First-principles data

Rh2VSn (I4/mmm) | r2SCAN | states at Fermi level with spin-orbit coupling 0.38 per eV per atom
Ca2Pd3PtSi4 (P-4m2) | r2SCAN | states at Fermi level with spin-orbit coupling 0.42 per eV per atom